Calculated properties

formula & space group & system & functional & electron affinity [eV] \\
\hline
Li$_2$AcBS$_4$ & I-42m, #121 & (100) facet, slab thickness = 15.8 Å & DFT-PBEsol & 4.2 \\
Ca$_2$CdAs$_2$ & Cmc2$_1$, #36 & (100) facet, slab thickness = 8.6 Å & GAM & 3.5 \\